Formula, Symmetry, System, Functional, Calculated energy band gap [eV], experimental value
Ag5Au2, C2/m, -1% biaxial strain in the (100) plane, DFT (PBEsol), 0.00, -
KVSe2, P63/mmc, -, PBEsol+DMFT, 0.00, -
RuNi7Ge4 (ruthenium nickel germanide), "P-3m1, trigonal", -, hybrid DFT (HSE06), 0.00, -
L12 Cu3Pd, -, +2% uniaxial strain along [001], hybrid DFT (HSE06), 0.00, "unstrained Cu3Pd (Fm-3m): band gap = 0 eV (a metal, no gap)"
Mo2HfSe4Te2, "Cm, monoclinic", -, hybrid DFT (HSE06), 0.00, -
Ga3AsBi2, "P4/mmm, tetragonal", on the lattice of Ga3PBi2, DFT (r2SCAN), 0.00, -
CsK5P2, P3m1, on the lattice of RbK5P2, hybrid DFT (HSE06), 0.76, -
ordered ZnGeAs0.5PSb0.5, "P1, triclinic", -, TASK, 1.19, -